SnAu2GeP4 (space group I-42m)
functional: LAK
near-Fermi-level density of states (DOS, window half-width ≈ 0.2 eV): 0.378 states/eV per atom

TiB (space group Pnma)
functional: r²SCAN
near-Fermi-level density of states (DOS, window half-width ≈ 0.2 eV): 0.458 states/eV per atom

HfTiP (space group P-62m), uniaxial strain ε = -0.5% along [11-20]
functional: rMS-RPBEl
near-Fermi-level density of states (DOS, window half-width ≈ 0.2 eV): 0.846 states/eV per atom
elastic strain energy: 0.303 meV atom⁻¹
uniaxial tensile stress (negative in compression): -1.227 GPa

HfZrN₂ (space group Pmmn)
functional: AM05
near-Fermi-level density of states (DOS, window half-width ≈ 0.2 eV): 0.305 states/eV per atom

SrTi2HfO6 (space group P4/mmm), at 6 GPa
functional: r2SCAN+rVV10
near-Fermi-level density of states (DOS, window half-width ≈ 0.2 eV): 0.450 states/eV per atom

In₃AlP₄ (space group R-3m), uniaxial strain ε = -3% along [0001]
functional: HSE06
near-Fermi-level density of states (DOS, window half-width ≈ 0.2 eV): 0.337 states/eV per atom

Li₂BaCd₂Ge₂ (space group R-3m), uniaxial strain ε = -2% along [1-100]
functional: PBEsol
near-Fermi-level density of states (DOS, window half-width ≈ 0.2 eV): 0.275 states/eV per atom
elastic strain energy: 2.369 meV atom⁻¹
uniaxial tensile stress (negative in compression): -1.708 GPa

D019 WCo₃ (space group P6₃/mmc)
functional: MS1
near-Fermi-level density of states (DOS, window half-width ≈ 0.2 eV): 0.580 states/eV per atom
spin polarisation in the vicinity of the Fermi level: 23.43 %
maximum local spin moment: 0.700 Bohr magnetons